DFT results

monoclinic Na₃Y₂ScS₆ (sodium yttrium scandium sulfide) (space group C2/m); r2SCAN; mean Bader charge (Na) 0.87 e; mean Bader charge (Y) 2.03 e; mean Bader charge (Sc) 1.90 e; mean Bader charge (S) -1.43 e
K2UPuO6 (space group Fm-3m); r2SCAN+U; mean Bader charge (K) 0.86 e; mean Bader charge (U) 3.01 e; mean Bader charge (Pu) 2.49 e; mean Bader charge (O) -1.20 e
trigonal LiURuO₆ (lithium uranium ruthenium oxide) (space group P-31c); r2SCAN; mean Bader charge (Li) 0.91 e; mean Bader charge (U) 3.05 e; mean Bader charge (Ru) 2.19 e; mean Bader charge (O) -1.02 e
triclinic C₈H₁₄O₄ (space group P1); r2SCAN+rVV10; mean Bader charge (C) 0.33 e; mean Bader charge (H) 0.16 e; mean Bader charge (O) -1.21 e
tetragonal La₂Ni₃IrAs₄ (lanthanum nickel iridium arsenide) (space group P-4m2); r2SCAN; mean Bader charge (La) 1.57 e; mean Bader charge (Ni) -0.08 e; mean Bader charge (Ir) -0.79 e; mean Bader charge (As) -0.53 e
monoclinic Sc₃Ni₇P₄ (scandium nickel phosphide) (space group C2/m); r2SCAN; mean Bader charge (Sc) 1.61 e; mean Bader charge (Ni) -0.15 e; mean Bader charge (P) -0.95 e
orthorhombic B2 Li2 S5 (space group Cmcm); r2SCAN; mean Bader charge (Li) 0.90 e; mean Bader charge (B) 1.79 e; mean Bader charge (S) -1.08 e
Y2Co3CuGe4 (space group P-4m2); r2SCAN; mean Bader charge (Y) 1.74 e; mean Bader charge (Co) -0.46 e; mean Bader charge (Cu) -0.25 e; mean Bader charge (Ge) -0.46 e